compound	space group	system	method	energy of formation [eV]
AgCu4Al5	C2/m	neutral Cu-site vacancy (12-fold site), 30-atom supercell, referenced to the pure elements	PET-MAD-S 1.6 (machine-learned potential)	0.81